tetragonal WHf5 (P4/mmm) by GAM (remark: without LO-TO splitting) -> highest phonon wavenumber at q = 0 (without LO–TO splitting) 156 1/cm
tetragonal IrTi2 (I4/mcm), lattice fixed to that of Zr2Ir by GGA-PBEsol -> frequency of the lowest Γ-point optical mode (negative values denote imaginary frequencies) 71.00 1/cm
tetragonal SiS2, (110)-plane biaxial strain: -0.8% by r2SCAN meta-GGA -> strain energy Es 0.632 meV/atom, average of the two in-plane principal stresses (tension taken as positive) -0.515 GPa
Pt2CuB (P-3m1) by HSE12s (remark: doubtful: it relaxed to a cell whose proportions differ from the given one's by over 8%) -> D(E) averaged from about 0.2 eV below to about 0.2 eV above EF 0.160 states/eV per atom, average vF 8.182 10⁵ m/s
LaAgOS (P4/nmm) by PBE0 -> calculated lowest direct bandgap 3.116 eV
tetragonal Hg4ZnSe5 (I-4m2) by Stillinger-Weber (force field) -> bulk modulus B0 54 GPa
rhombohedral KCsS (R-3m), lattice fixed to that of CsRbS by r2SCAN meta-GGA -> ⟨dNN⟩ 3.281 Å, ⟨dNN⟩ (K site, 4-fold coordination) 3.351 Å
hexagonal In2ZnPt (P63/mmc) by HSEsol -> calculated VBM–CBM gap 0.00 eV
tetragonal SrBa4O5 (I4/m), [110], [001] shear strain component = +2.25% by MN15 -> calculated lowest direct bandgap 4.965 eV
tetragonal SnAl2ZnN4 (I-4) by GGA-PBEsol (remark: doubtful) -> lattice contribution to the c-axis thermal conductivity at 300 K 50.19 W m⁻¹ K⁻¹
tetragonal Li3SbSe4 (I-42m) by r2SCAN meta-GGA -> frequency of the lowest Γ-point optical mode (negative values denote imaginary frequencies) 58.87 1/cm
monoclinic AlGa2LaSb4 (C2/m), lattice fixed to that of InGa2AlSb4 by r2SCAN meta-GGA (remark: without LO-TO splitting) -> highest phonon wavenumber at q = 0 (without LO–TO splitting) 237 1/cm
tetragonal SnAlCo2Fe8 (I4/mmm) by GGA-PBEsol -> transverse acoustic velocity vT in polycrystalline form 3.328 km s⁻¹, elastic Debye temperature θD 486.2 K
monoclinic In2Ag3Cu (P2/m) by SevenNet-l3i5 (machine-learned potential) -> frequency of the lowest Γ-point optical mode (negative values denote imaginary frequencies) 44.25 1/cm
rhombohedral Ga3In4Sb3As4 (R3m) by GGA-PBEsol (remark: without LO-TO splitting) -> highest phonon wavenumber at q = 0 (without LO–TO splitting) 249 1/cm
rhombohedral Al3InBN5 (R3m) by PET-OMat-S (machine-learned potential) (remark: without LO-TO splitting) -> highest phonon wavenumber at q = 0 (without LO–TO splitting) 1103 1/cm
trigonal Bi2CaSrLi2 (P-3m1) by r2SCAN meta-GGA -> directionally averaged hole effective mass (harmonic mean) 0.147 m₀
rhombohedral Nb3Se2 (R-3m) by HSE06 hybrid DFT -> formation enthalpy -0.26 eV per atom
monoclinic Bi3SbS4F4 (Pm) by DFT-LDA -> formation enthalpy -1.31 eV per atom
tetragonal Rh3Nb2Mg (P4/mmm) by OFR2 -> D(E) averaged from about 0.2 eV below to about 0.2 eV above EF 0.906 states/eV per atom
trigonal Na2RbCs3As2 (P3m1) by PET-OMAD-S (machine-learned potential) -> frequency of the lowest Γ-point optical mode (negative values denote imaginary frequencies) 38.36 1/cm
wurtzite CdS, +1% uniaxial deformation along [1-100] by r2SCAN meta-GGA -> strain energy Es 0.332 meV/atom, axial stress under uniaxial loading (tensile positive) 0.490 GPa
tetragonal Cu2MgSiS4 (I-42m), (001)-plane biaxial strain: +1.5% by r2SCAN meta-GGA (remark: without LO-TO splitting) -> highest phonon wavenumber at q = 0 (without LO–TO splitting) 494 1/cm
cubic GaRu2Nb (Fm-3m), lattice fixed to that of VRu2Ga by HISS -> frequency of the lowest Γ-point optical mode (negative values denote imaginary frequencies) 250.6 1/cm
PtTe (Cmcm) by HSE06 hybrid DFT -> calculated VBM–CBM gap 0.00 eV; vs observed: PtTe (orthorhombic): band gap = 0 eV (a metal, no gap)
Ru2GeO (R3m) by r2SCAN meta-GGA -> mean atomic volume 13.2 Å3/atom
tetragonal Fe8Mo (I4/mmm) by PET-OMat-S (machine-learned potential) -> bulk modulus B0 172 GPa
rhombohedral Sn2SeTe (R-3m) by GGA-PBEsol -> frequency of the lowest Γ-point optical mode (negative values denote imaginary frequencies) 26.74 1/cm
tetragonal PtHf (P4/nmm) by HISS (remark: without LO-TO splitting) -> highest phonon wavenumber at q = 0 (without LO–TO splitting) 151 1/cm
cubic SnCd4SiO8 (F-43m) by r2SCAN meta-GGA -> calculated density 6.712 g cm⁻³, ⟨dNN⟩ 1.939 Å, a 8.950 Å, ⟨dNN⟩ (Cd site, 6-fold coordination) 2.315 Å
rhombohedral ScFBrI (R3m) by SevenNet-l3i5+D3(BJ) (machine-learned potential) -> formation enthalpy -2.34 eV per atom
orthorhombic W4TaHf (Cmmm), lattice fixed to that of TiTaW4 by r2SCAN meta-GGA -> ⟨dNN⟩ 2.719 Å, ⟨dNN⟩ (Hf site, 8-fold coordination) 2.803 Å